We ran r2SCAN+rVV10 on a surface Ru atom (bonded to 9 Ru, and to 2 C of the adsorbate; level with the adsorbate-free surface's top heavy atom; one of 2 alike) beside intact adsorbed Ru(EtCp)2 on bare Ru(0001) (coverage 0.99 per nm²) (remark: at best metastable, as a reacted form is lower) and found that its minimum Ru–Ru bond length is 2.57 Å, its upper end of the Ru–Ru bond-length range is 2.74 Å, its length of the shortest ruthenium–carbon bond to the adsorbate is 2.36 Å and its maximum Ru–C bond distance to the adsorbate is 2.53 Å.